Simulation summary

Q: What does DFT-r2SCAN give for TaMo3Au2 [Amm2]?
A: The average distance from Mo to its 12 nearest neighbors is 2.892 angstrom.